Computed values

[GGA-PBEsol] InGdO3 (space group P63cm): static dielectric constant κ = 14.2
[r2SCAN and r2SCAN+rVV10] TaCu2RbSe4 (space group Ama2): static dielectric constant κ = 7.8
[r2SCAN and r2SCAN+rVV10] CaSr3Se4 (space group P4/mmm): static dielectric constant κ = 10.9
[r²SCAN] InSrAsO (space group P63mc): static dielectric constant κ = 13.0
[r²SCAN] ZnSrPF (space group P4/nmm): static dielectric constant κ = 15.1
[r²SCAN] TiGeO4 (space group P21/c): static dielectric constant κ = 131.0
[r2SCAN+U and HSE06] BaCrP2O8 (space group P-3): static dielectric constant κ = 12.6
[r²SCAN] NbBiO4 (space group I41/a): static dielectric constant κ = 46.1; vs expt.: NbBiO4 (Pnna): static permittivity 41.5 (ceramic, microwave, with 0.4 wt% B2O3 sintering aid, sintered 960 C)
[r2SCAN+U and HSE06] Ti2VO7P (space group P1): static dielectric constant κ = 11.3
[r2SCAN and r2SCAN+rVV10] CuLaSrTeS2 (space group Cmcm): static dielectric constant κ = 12.8
[r2SCAN and HSE06] Cu2Ca3O4Cl2 (space group I4/mmm): static dielectric constant κ = 11.9
[r²SCAN] Al2Rb2Sb2O7 (space group P-3m1): static dielectric constant κ = 6.6
[r²SCAN] Ga2BiOF7 (space group Imm2): static dielectric constant κ = 8.2
[r²SCAN] Sn12SrNa10 (space group I-43m): static dielectric constant κ = 17.4
[r²SCAN] Ag2PdS2O8 (space group P-1): static dielectric constant κ = 6.7
[r2SCAN and HSE06] RuP3O9 (space group P21/c): static dielectric constant κ = 4.5
[r²SCAN] Ca3Al3SbSi2O14 (space group P321): static dielectric constant κ = 14.1
[r2SCAN+U and HSE06] inverse weberite MnFeF5·2H2O: static dielectric constant κ = 7.3
[r2SCAN+U and HSE06] CoMgSiO4 (space group Pnma): static dielectric constant κ = 7.6
[r²SCAN] YP3O9 (space group Cc): static dielectric constant κ = 5.6
[r2SCAN and r2SCAN+rVV10] AgZnInTe3 (space group Cm): static dielectric constant κ = 11.6
[r²SCAN] melilite-type Be2Ho2SiO7: static dielectric constant κ = 10.7
[r²SCAN] BiTlP2S6 (space group P21): static dielectric constant κ = 21.4
[r²SCAN] TiNaKO3 (space group C2/c): static dielectric constant κ = 10.5
[r²SCAN] AlIrTiMg (space group F-43m): static dielectric constant κ = 36.4
[r²SCAN] Ga3K2 (space group I4/mmm): static dielectric constant κ = 18.8
[r²SCAN] Na2O2 (space group P-62m): static dielectric constant κ = 5.3
[r2SCAN and r2SCAN+rVV10] vacancy-ordered double perovskite Cs2SnBr6 (space group Fm-3m): static dielectric constant κ = 5.7
[r2SCAN and HSE06] Cr2HgS4 (space group Fd-3m): static dielectric constant κ = 12.6
[r²SCAN] MoScLaO6 (space group P312): static dielectric constant κ = 43.8
[r²SCAN] δ-Y2S3 (space group P21/m): static dielectric constant κ = 15.1
[r²SCAN] La2O2(O2) (space group C2/m): static dielectric constant κ = 15.5